Formula & Space group & System & Theory & Remark & Result \\
\hline
loss of one H atom from adsorbed (CH3)2NNH2 to the Ru(0001) surface, leaving CH3N(CH2)NH2* and H*, at a CH2CHCH2 precoverage of 2.9 per nm² & - & simulation cell of 1.02 nm² in the surface plane & harmonic transition-state theory on RPBE//rev-vdW-DF2 & may be too fast, as any rise to the separated fragments isn't counted; the reactant is unbound in this method, so this means little & log10 of the forward rate constant in s⁻¹ (200 °C) 3.6; log10 of the forward rate constant in s⁻¹ (300 °C) 5.2; log10 of the forward rate constant in s⁻¹ (400 °C) 6.3 \\
gaseous SeI2 & - & name: selenium diiodide & G0W0@ωB97X-D3(BJ)//ωB97X-D3(BJ) & not checked against measurements & binding energy of occupied level 8 (counted from the highest, with levels of like energy grouped) 21.7 eV; binding energy of occupied level 9 (counted from the highest, with levels of like energy grouped) 23.9 eV \\
amorphous In-Ga-O with In:Ga = 3:1 & - & O atom (of a hydroxyl; neighbours In at 2.13 Å (which has 6 O), Ga at 2.20 Å (5 O), In at 2.25 Å (6 O); H at 0.974 Å; 0.97 Å from the defect) at interstitial H (charge +1; as a hydroxyl; nearest metals Ga at 2.2 Å, In at 2.6 Å, In at 2.6 Å, In at 2.7 Å and In at 2.7 Å) & HSE06 on r2SCAN geometries & such values missed their lab check; a learned potential made the glass & quadrupole coupling C_Q of ¹⁷O -5.89 MHz; field-gradient asymmetry η 0.48 \\
OH/NH-terminated β-Si$_{3}$N$_{4}$(0001) with 6.0 OH nm⁻² and 6.0 NH nm⁻² & - & surface O atom (bonded to H and Si, and to Ga of the adsorbate; accepting an H bond from N, donating an H bond to N; 0.1 Å below the adsorbate-free surface's top heavy atom) beside intact adsorbed GaMe3, at a coverage of 0.67/nm² & PBEsol ΔSCF on r2SCAN+rVV10 geometries & its lab check passed, but had no case like this; the surface is metastable, as it has a lower form & core-level O 1s binding energy (from the vacuum level of the adsorbate-free surface, calibrated to one measured line) 538.04 eV \\
amorphous In-Ga-O with In:Ga = 1:5 & - & O atom (bonded to 3 Ga; 2.99 Å from the defect) at an O vacancy (charge 0; the missing O was bonded to 1 In and 2 Ga; nearest metals Ga at 1.3 Å, Ga at 1.4 Å, In at 2.6 Å, Ga at 3.3 Å and In at 3.7 Å) & LAK on r2SCAN geometries & such values missed their lab check; a learned potential made the glass & quadrupole coupling C_Q of ¹⁷O 4.58 MHz \\
fluorinated monoclinic HfO$_{2}$(001) surface with 7.6 bridging fluorine atoms per square nanometre & - & recoil ejection of O from the surface, kicked atom O (2 O-Hf bonds to the surface, height 0.21 Å below the highest atom), launched at 50° to the outward surface normal, azimuth random among open directions, cell area 1.06 nm², 0 K & PBEsol on r2SCAN geometries & not checked against measurements & frozen-atom removal energy (to take neutral O far away with every atom frozen) 10.14 eV \\
a-In–Ga–Zn–O with cation ratio In:Ga:Zn = 1:2:1 & - & Zn atom (bonded to 3 O and 1 H; to 4 O without the defect; 1.77 Å from the defect) at an O vacancy holding two H (charge +2; as one H on metal and a hydroxyl; the missing O was bonded to 1 In, 1 Ga and 1 Zn; nearest metals Zn at 1.9 Å, Ga at 2.1 Å, In at 2.9 Å, Ga at 3.3 Å and Ga at 3.3 Å) & HSE06 on r2SCAN geometries & such values missed their lab check; a learned potential made the glass & quadrupole coupling C_Q of ⁶⁷Zn 14.5 MHz \\
bare tetragonal SrTiO3(001), SrO-ended & - & ordered monolayer of C6H6O (R-OH → RO* + H*, R = phenyl, H* on a surface anion), surface density 4.95 molecules per nm², 3 in each cell & rev-vdW-DF2 & this kind of calculation missed its lab check & monolayer thickness (from the uncoated surface's top atom to the molecules', not counting H) 5.7 Å \\
reaction RhCl(CO)2* + H* → Rh(CO)2* + HCl* on Si-terminated MnP-type RhSi(011) (axes b < a < c) precovered with 12.6 H per nm² & - & slab area 1.58 × 10⁻¹⁴ cm² per cell & harmonic transition-state theory on optB88-vdW//rev-vdW-DF2 & the same calculation in rev-vdW-DF2 missed its lab check on clean surfaces' barriers; the layer rearranges into a higher form than its reference, and a lower one may exist; it may split as it lands; may be too fast, as any rise to the separated fragments isn't counted & log10 of the forward rate constant in s⁻¹ (200 °C, per site at unit coverages) 0.3; log10 of the forward rate constant in s⁻¹ (300 °C, per site at unit coverages) 2.6; log10 of the forward rate constant in s⁻¹ (400 °C, per site at unit coverages) 4.2 \\
4H-SiC & P63mc & C on Si's site next to F on C's site, on the hexagonal site of Si and the quasi-cubic site of C, net spin 0 μB at charge +1 and 1 μB at charge 0 & DD-r2SCAN & may be a broken-symmetry spin state; such values missed their lab check & vertical emission energy if radiative (electron capture at charge +1) 0.57 eV; vertical photoionization energy (electron release from charge 0) 2.13 eV; vertical emission energy if radiative (hole capture at charge 0) 1.37 eV; vertical photoionization energy (hole release from charge +1) 2.94 eV \\
hydroxyl-covered wurtzite-type ZnO(0001) bearing 5.6 bridge-bonded OH groups per square nanometer & - & surface O atom (bonded to H and Zn, and to Sn of the adsorbate; 0.7 Å above the adsorbate-free surface's top heavy atom) beside the adsorbed product of the step O-H* + SnI4 → O-SnI3* + HI, at a coverage of 0.92/nm² & r2SCAN ΔSCF on r2SCAN+rVV10 geometries & its lab check passed, but had no case like this; the slab has an unscreened polarization field; the slab's own field lowers the top's lines by roughly 0.2 eV against the substrate's; the product may have lower forms & core-level O 1s binding energy (from the vacuum level of the adsorbate-free surface, calibrated to one measured line) 535.54 eV; core-level O 1s binding-energy shift (relative to the substrate's own line) 2.27 eV; initial-state part of the O 1s shift (relative to the substrate's own line) 1.53 eV \\
substitutional N on an O site near the amorphous Al$_{2}$O$_{3}$/amorphous InGa$_{3}$Zn$_{2}$O$_{8}$ interface & - & in the amorphous InGa$_{3}$Zn$_{2}$O$_{8}$, 2.5 Å away from interface 1 & TASK & one site in one model; a metastable level in HSE06; the glass itself may hold the carrier; includes a wider rearrangement of the stack; an unsure charge correction; the same calculation in HSE06 missed its lab check & transition level above valence band of amorphous InGa3Zn2O8 (+5/+4) 2.40 eV; transition level above valence band of amorphous InGa3Zn2O8 (+4/+3) 0.51 eV \\
MoI$_{4}$* + SiI$_{3}$* → MoI$_{3}$* + SiI$_{4}$* on Si-terminated h-MoSi$_{2}$(10$\bar{1}$1) & - & - & r2SCAN+rVV10//rev-vdW-DF2 & this method puts whole depositions too far uphill; the surface itself rearranges; an adsorbate has partly split & reaction energy (each species adsorbed separately) 1.23 eV \\
WCl* → W* + Cl* on Si-terminated tetragonal WSi$_{2}$(112) with 4.8 preadsorbed I atoms per nm² & - & slab area 1.24 × 10⁻¹⁴ cm² per cell & harmonic transition-state theory on r2SCAN+rVV10//rev-vdW-DF2 & the same calculation in rev-vdW-DF2 missed its lab check on clean surfaces' barriers; the surface itself rearranges; the layer rearranges into a higher form than its reference, and a lower one may exist; the saddle has no imaginary mode on a rigid slab & log10 of the backward rate constant in s⁻¹ (300 °C, per site at unit coverages) 9.3 \\
diffusion of Cu along the boundary of a Σ7 (321)[$\bar{1}$11] symmetric tilt bicrystal of fcc Rh & - & - & DFT-r2SCAN & this method missed its lab check & segregation energy from its most stable site in bulk Rh (negative if bound) -0.19 eV \\
first intermediate in the aqueous cleavage of the Si-H bond of SiF3-H by F⁻ with NH4⁺ & - & 3 further explicit waters, etchant at 1 mol/L, its parts already together, associative path; at this point: adduct & B3LYP-D4/C-PCM & - & Si-H distance (bond to the leaving group) 1.469 Å \\